Computed values

a free-standing (100) film of 6 cation layers cut from polar orthorhombic (Pca21) ZrO2, polar axis c, 1×2 cell, bare, doped with 2 Dy for Zr and 1 O vacancy per 51 Å² cell, dopants in the outermost cation layer
functional: r²SCAN on r²SCAN+rVV10 geometries
remark: not checked against measurements; the doped film is only metastable
solution energy per Dy, taking up bixbyite Dy2O3 and giving off monoclinic ZrO2: 0.277 eV per Dy
change in vacuum-level offset upon doping (face nearer the dopants minus far face): -1.04 eV